Simulation summary

* Li3Lu2ScPt3Sn3 [Imm2, no. 44]: DFT-r2SCAN volumetric mass density 10.60 g/cc, mean NN distance 2.812 angstrom, a 4.645 angstrom, unit-cell edge length b 13.94 angstrom, c 6.571 angstrom, mean first-shell distance ⟨R⟩ for the Sn site 2.932 angstrom
* LiCdPO4 [I-4, no. 82]: DFT-r2SCAN volumetric mass density 3.854 g/cc, mean NN distance 1.698 angstrom, a 4.979 angstrom, c 7.450 angstrom, avg. NN distance at the Li site (4 neighbors) 1.965 angstrom
* Ag2ZnGeTe4 [I-4, no. 82]: DFT-r2SCAN volumetric mass density 5.874 g/cc, mean NN distance 2.668 angstrom, a 6.355 angstrom, c 12.10 angstrom, avg. NN distance at the Ge site (4 neighbors) 2.625 angstrom
* Pd2PtTeS5 [Cm, no. 8]: r²SCAN+D3(BJ) volumetric mass density 6.716 g/cc, mean NN distance 2.413 angstrom, a 11.87 angstrom, unit-cell edge length b 3.611 angstrom, c 8.062 angstrom, angle β between the conventional lattice vectors a and c 95.08 deg